orthorhombic Zr3CTe [Cmcm], face: (0 1 0), rich: Te
functional: r²SCAN+rVV10
minimum surface energy among (010) terminations at the Te-rich end of the chemical potential range: 0.51 J m-2
work function of the energetically preferred (010) termination in the tellurium-rich limit: 4.36 eV